Simulation summary

r2SCAN+rVV10 run on C10H8Br4CdN2 (space group P21/c), (001) surface, ending in H over H, from the bulk band edges finished: ionization potential (IP) = 6.0 eV
r2SCAN meta-GGA run on YSc5N6 (space group C2/m), (10-1) surface, ending in YSc5N6 over YSc5N6, from the bulk band edges finished: ionization potential (IP) = 3.6 eV
HSE06 hybrid DFT run on nickelblödite (Na2Ni(SO4)2·4H2O), (011) slab, terminated by a half-occupied layer of O over a half-occupied layer of O, a half-occupied layer of O and Na, from the bulk band edges finished: ionization potential (IP) = 8.5 eV
r2SCAN meta-GGA run on cubic ZrO2 (space group Fm-3m), (111) surface, ending in O over Zr, from the bulk band edges finished: ionization potential (IP) = 7.1 eV